Computed values

formula  case  functional  remark  result
vapor-phase conversion of PtCl2(CO)2 to Pt(CH3C(O)O)Cl(CO)2 by protonolysis with CH3C(O)OH (byproduct HCl)  -  PBE0-D3(BJ)//ωB97X-D3(BJ)  the same calculation in ωB97M-V missed its lab check on activation energies  TS enthalpy at 298 K relative to separated reactants (singlet pathway, step 1 of 2) 27.4 kJ mol⁻¹
ligand redistribution PtF6(g) + BCl3(g) → PtClF5(g) + BCl2F(g)  -  PBE0-D3(BJ)//ωB97X-D3(BJ)  not checked against measurements; strong spin-orbit coupling is left out  ΔHTS (T = 298 K, triplet, step 2/2, rel. to separated reactants) -31.1 kJ mol⁻¹
gas-phase protolysis of Si(CH3)3(N(CH3)2) by HBr to SiBr(CH3)3 + HN(CH3)2  -  r²SCAN-D4//ωB97X-D3(BJ)  the same calculation in ωB97M-V missed its lab check on activation energies  TS enthalpy at 298 K relative to separated reactants (singlet pathway, step 2 of 2) 0.9 kJ mol⁻¹
the gas-phase ligand exchange ScCl3 + SiF4 → ScCl2F + SiClF3  -  ωB97M-V//ωB97X-D3(BJ)  not checked against measurements; the saddle lies below the separated products; part of the path wasn't followed, so the barrier may be higher  enthalpy of the singlet transition state relative to the separated reactants at 298 K 1.6 kJ mol⁻¹
gas-phase reaction Cu(acac)2 + Al(C2H5)3 → Cu(C2H5)(acac) + Al(C2H5)2(acac)  acac: acetylacetonate  PBE0-D3(BJ)//ωB97X-D3(BJ)  not checked against measurements; a far lower saddle may exist  transition-state enthalpy (298 K, doublet, step 2 of 2) relative to infinitely separated reactants -70.0 kJ mol⁻¹
the gas-phase ligand exchange Cu(dmap)2 + AlH(CH3)2 → CuH(dmap) + Al(dmap)(CH3)2  dmap: 1-dimethylamino-2-propoxide  PBE0-D3(BJ)//ωB97X-D3(BJ)  not checked against measurements  transition-state enthalpy (298 K, doublet, step 2 of 2) relative to infinitely separated reactants -109.0 kJ mol⁻¹
ligand redistribution TaI5(g) + TiCl4(g) → TaClI4(g) + TiCl3I(g)  -  ωB97M-V//ωB97X-D3(BJ)  not checked against measurements  TS enthalpy at 298 K relative to separated reactants (singlet pathway, step 1 of 2) -17.9 kJ mol⁻¹
ligand redistribution SnCl2(g) + SiF4(g) → SnClF(g) + SiClF3(g)  -  CCSD(T)//ωB97X-D3(BJ)  not checked against measurements; its basis overbinds saddles with such heavy atoms, so the barrier is probably too low  TS enthalpy at 298 K relative to separated reactants (singlet pathway, step 1 of 2) 63.1 kJ mol⁻¹
the gas-phase oxygen transfer Rh(MeCp) + N2O → RhO(MeCp) + N2  -  PBE0-D3(BJ)//ωB97X-D3(BJ)  the same calculation in ωB97M-V missed its lab check on activation energies; spin-contaminated; part of the path wasn't followed, so the barrier may be higher; a far lower saddle may exist  enthalpy of the singlet transition state relative to the separated reactants at 298 K -4.9 kJ mol⁻¹
bimolecular oxidative-addition reaction between Mo(C6H6)(CO)2(g) and HCl(g) producing MoH(C6H6)Cl(CO)2(g)  -  r²SCAN-D4//ωB97X-D3(BJ)  the same calculation in ωB97M-V missed its lab check on activation energies; part of the path wasn't followed, so the barrier may be higher  enthalpy of the singlet transition state relative to the separated reactants at 298 K -74.6 kJ mol⁻¹
gas-phase reaction Rh(acac) + H2S → RhH(acac)(SH)  acac: acetylacetonate  CCSD(T)//ωB97X-D3(BJ)  the same calculation in ωB97M-V missed its lab check on activation energies; a ground state's spin is unsure; its basis overbinds saddles with such heavy atoms, so the barrier is probably too low  TS enthalpy at 298 K relative to separated reactants (singlet pathway, step 2 of 2) -136.8 kJ mol⁻¹
gas-phase ligand exchange Co(EtCp)2 + AlH3 → CoH(EtCp) + AlH2(EtCp)  -  ωB97M-V//ωB97X-D3(BJ)  not checked against measurements  transition-state enthalpy (298 K, doublet, step 1 of 2) relative to infinitely separated reactants 23.8 kJ mol⁻¹
gas-phase proton-transfer reaction PtF6 + HBr → PtBrF5 + HF  -  PW6B95-D3(BJ)//ωB97X-D3(BJ)  the same calculation in ωB97M-V missed its lab check on activation energies; strong spin-orbit coupling is left out  ΔHTS (T = 298 K, triplet, step 2/2, rel. to separated reactants) -67.9 kJ mol⁻¹
the gas-phase oxidative addition Pt(CH3)2(cod) + SiH2Cl2 → Pt(SiH2Cl)(CH3)2(cod)Cl  cod: 1,5-cyclooctadiene  PW6B95-D3(BJ)//ωB97X-D3(BJ)  the same calculation in ωB97M-V missed its lab check on activation energies; part of the path wasn't followed, so the barrier may be higher  enthalpy of the singlet transition state relative to the separated reactants at 298 K 81.0 kJ mol⁻¹
ligand redistribution PtCl2(CO)2(g) + GeH4(g) → PtHCl(CO)2(g) + GeH3Cl(g)  -  PW6B95-D3(BJ)//ωB97X-D3(BJ)  not checked against measurements  TS enthalpy at 298 K relative to separated reactants (singlet pathway, step 2 of 2) 100.0 kJ mol⁻¹
bimolecular oxidative-addition reaction between Rh(CH2CHCH2)(CO)2(g) and GeH4(g) producing RhH(CH2CHCH2)(GeH3)(CO)2(g)  -  PBE0-D3(BJ)//ωB97X-D3(BJ)  the same calculation in ωB97M-V missed its lab check on activation energies; part of the path wasn't followed, so the barrier may be higher  enthalpy of the singlet transition state relative to the separated reactants at 298 K 3.5 kJ mol⁻¹